Calculated properties

Task: estimate the r2SCAN+rVV10 result for the band of the bend of H bonded to Ge and Si (the higher in wavenumber of 2 such; one mode per cell) at the reacting site after the step SiH3* → SiH* + H2(g) (at two bonded surface atoms (Ge-SiH3 and Ge-H)) on otherwise H-covered Ge(110) (1.4 nm² cell) (remark: the product may have lower forms).
Answer: harmonic frequency 849 1/cm and harmonic band position after H → D exchange 601 1/cm